Simulation summary

r²SCAN+rVV10 predicts that OsPb2F8 (space group P-1) has a conduction-band effective mass at 9° from [10−1] of 49 m₀.
r2SCAN predicts that Sc5RuIn4 (space group P4/mmm) has a reflectance at 450 nm of 50 %, a reflectance at 550 nm of 51 %, a reflectance at 633 nm of 50 % and a reflectance at 650 nm of 50 %.
r²SCAN + spin-orbit coupling gives PtPd14V (space group P4/mmm) a V orbital magnetic moment (spin quantization axis along c) of -0.006 μB, a Pt orbital magnetic moment (spin quantization axis along c) of 0.127 μB, a V orbital moment for magnetization along [110] of 0.030 μB and a Pt orbital moment for magnetization along [110] of 0.146 μB.
r²SCAN shifted to the HSE06 gap predicts that NaMg2Se2O7H (space group Pnma) has a long-wavelength index of refraction of 1.71, a high-frequency relative permittivity of 2.92, a n at 589 nm of 1.73, a Δn(λ → ∞) of 0.065, a refractive-index anisotropy at 589 nm of 0.070 and an Abbe's number of 43.
r2SCAN gives AlIr2YCa (space group Imm2) a (ρλ)_max (worst transport axis) of 26.9 ×10⁻¹⁶ Ω m².
r²SCAN shifted to the HSE06 gap predicts that FrIF4 (space group I4/mcm) has a long-wavelength index of refraction of 1.58, a high-frequency relative permittivity of 2.50, a n at 589 nm of 1.60, a Δn(λ → ∞) of 0.102, a refractive-index anisotropy at 589 nm of 0.110 and an Abbe's number of 38.
r²SCAN+U gives ScFeLi2O4 (space group Imma) a CBM effective mass of 2.10 m₀.
r²SCAN+U predicts that FeMgCuLaO6 (space group Pc) has an elastic tensor component C44 of 59.0 GPa, an elastic tensor component C55 of 73.7 GPa, an elastic tensor component C66 of 47.7 GPa, an elastic tensor component C15 of -38.0 GPa, an elastic tensor component C25 of -14.1 GPa and an elastic tensor component C35 of -12.6 GPa.
r²SCAN+rVV10 shifted to the HSE06 gap gives C14H11ClN2OS (space group P-1) a refractive index n at 38° from [100] (λ = 589 nm) of 1.72, a refractive index at 589 nm in a direction 44° from the b axis of 1.95 and a refractive index at 589 nm at 32° to the c axis of 2.05.
r2SCAN predicts that Cu15Ge4 (space group I-43d) has a formation enthalpy of 0.01 eV/atom.
r²SCAN+rVV10 predicts that potassium sulphide (space group P63/mmc) has an elastic shear modulus of 11.1 GPa, a Young's modulus E of 28.9 GPa, a Poisson's ratio of 0.30, a ρ of 2.21 g cm⁻³, a bulk modulus B of 22.2 GPa and an elastic anisotropy (universal index) of 1.3. Experiment gives K2S (cubic, Fm-3m) a density of 1.74 g/cm³ (298 K).
r2SCAN gives TaIrCuO6 (space group P42nm) a magnetic moment of 0.00 μB/atom.
r2SCAN predicts that GaAu5Ca6 (space group Immm) has an average QTAIM charge of Ca of 1.38 e, an average QTAIM charge of Au of -1.42 e and an average QTAIM charge of Ga of -1.15 e.
r2SCAN predicts that SnIn2Mg5 (space group I4/mmm) has an electron occupation of the 5p subshell per tin atom of 4.1 and a centre of gravity of the occupied Sn 5p states with respect to the Fermi energy of -2.86 eV.
r2SCAN predicts that BaYCuSeS2 (space group Cmcm) has an effective hole mass parallel to a of 0.48 m₀, a m_h* along c of 1.2 m₀ and a m_h* along b of 3.1 m₀.
r²SCAN+rVV10 predicts that C6H8N2 (space group P21/c) has an electron occupation of the 2p subshell per carbon atom of 2.8, a VBM-referenced center of mass of the occupied C 2p partial DOS of -4.96 eV, an electron occupation of the 1s subshell per hydrogen atom of 0.7, a VBM-referenced center of mass of the occupied H 1s partial DOS of -5.07 eV, an electron occupation of the 2p subshell per nitrogen atom of 3.5 and a VBM-referenced center of mass of the occupied N 2p partial DOS of -3.55 eV.